Simulation summary

the study of adsorption in HSE06+D4 (starting from r²SCAN's structures) gives the SrCa(CO3)2 (010) surface (Pmc21) an adsorption energy of CO by HSE06+D4 of -0.31 eV.

r²SCAN+rVV10 predicts that LaBi3Se6 (P21/m) has a shear modulus of 22 GPa and a Young's modulus of 56 GPa.

r²SCAN gives W2O5 (P2/m) a net moment of 0.0 μB/atom.

r²SCAN+rVV10 gives the SrRh3Zn2 (20-21) surface (P6/mmm) a work function of 3.8 eV.

the study of adsorption in HSE06+D4 (starting from r²SCAN's structures) gives the TiPt2 (013) surface (Immm) an adsorption energy of O by HSE06+D4 of -1.912 eV.

r²SCAN gives MgTa3Os4 (I4/mmm) a net moment of 0.0 μB/atom.

r²SCAN predicts that CuGePSe (R3m) has a bulk modulus of 78 GPa.

the study of doping limits (r²SCAN, against HSE06's band edges) predicts that defect chalcopyrite zinc gallium selenide has a p-type doping limit above the valence-band top of 0.68 eV, a n-type doping limit below the conduction-band bottom of 0.45 eV and a higher doping limit of 0.68 eV.

the study of a defect in HSE06 (with r²SCAN+rVV10's lattice and size correction) gives Ti on Bi's site in BiSbS3 (Pnma) a defect's donor level by HSE06, below the conduction-band bottom of 0.56 eV and a defect's deepest level by HSE06, from the nearer band edge of 0.56 eV.

GGA-PBEsol predicts that the ZrNbSn (001) surface (I4/mmm) has a surface energy of 1.4 J/m2.

r²SCAN predicts that the GaAlSb2 (11-20) surface (R3m) has an ionization energy of 4.9 eV.

r²SCAN+rVV10 gives Ag2In2Te3Se (C2) a net moment of 0.0 μB/atom.